{"formula": "chalcopyrite cadmium silicon diarsenide", "sg": "I-42d", "case": "substitutional Sb on the Cd site (Sb_Cd), substituted fraction x = 1/8", "xc": "r2SCAN", "ΔE_sub [eV]": 2.54}
{"formula": "MgCdZn2Se4", "sg": "Pmm2", "case": "substitutional Be on the Mg site (Be_Mg), substituted fraction x = 1/4", "xc": "r2SCAN+SOC", "remark": "doubtful: it includes the strain energy of another functional's geometry", "ΔE_sub [eV]": 1.28}
{"formula": "InGaAlN3", "sg": "Cc", "case": "substitutional Zn on the In site (Zn_In), substituted fraction x = 1/6", "xc": "LDA", "remark": "doubtful: it includes the strain energy of another functional's geometry", "ΔE_sub [eV]": 1.50}
{"formula": "HfZr2Ti3N6", "sg": "P2/m", "case": "substitutional B on the N site (B_N) (next to 4 Ti and 2 Zr), substituted fraction x = 1/12", "xc": "PBEsol", "ΔE_sub [eV]": 2.31}
{"formula": "IrCo2Cu2Al5", "sg": "C2/m", "case": "substitutional Ga on the Al site (Ga_Al) (next to 3 Al, 3 Co, 3 Cu and 2 Ir), substituted fraction x = 1/15", "xc": "HSE06", "ΔE_sub [eV]": 0.47}
{"formula": "Ag12Ga3Sn", "sg": "P4/mmm", "case": "Pb substituting for Ga (site 2 of 2), 1 in 6", "xc": "optB86b-vdW", "remark": "doubtful: it includes the strain energy of another functional's geometry", "ΔE_sub [eV]": 0.58}
{"formula": "Hg3Zn2Te5", "sg": "C2", "case": "Ag substituting for Hg (site 2 of 2), 1 in 9", "xc": "LDA", "remark": "doubtful: it includes the strain energy of another functional's geometry", "ΔE_sub [eV]": 0.61}
{"formula": "OsRuP4", "sg": "P2/m", "case": "substitutional Co on the Ru site (Co_Ru), substituted fraction x = 1/8", "xc": "PET-OMat-S (machine-learned potential)", "ΔE_sub [eV]": 0.48}
{"formula": "Ca2GaAl", "sg": "Cmcm", "case": "substitutional In on the Ga site (In_Ga), substituted fraction x = 1/8", "xc": "PBEsol", "ΔE_sub [eV]": 0.19}
{"formula": "thortveitite-type indium pyrosilicate", "case": "substitutional W on the Si site (W_Si), substituted fraction x = 1/6", "xc": "r2SCAN", "remark": "doubtful", "ΔE_sub [eV]": 5.23}
{"formula": "W2SSe3", "sg": "P3m1", "case": "substitutional Cr on the W site (Cr_W) (site 4 of 4), substituted fraction x = 1/12", "xc": "optPBE-vdW", "remark": "doubtful: it includes the strain energy of another functional's geometry", "ΔE_sub [eV]": 0.29}
{"formula": "InGaZnO4", "sg": "R3m", "case": "Mg substituting for In, 1 in 4", "xc": "PBEsol", "ΔE_sub [eV]": -0.27}